DFT results

Sn2FeNbO6 (P4/mmm) / DFT-PBEsol (remark: doubtful) / total magnetic moment per atom: 0.27 Bohr magnetons per atom
PdAg3Co2Sn2 (Pm) / DFT-PBE / total magnetic moment per atom: 0.38 Bohr magnetons per atom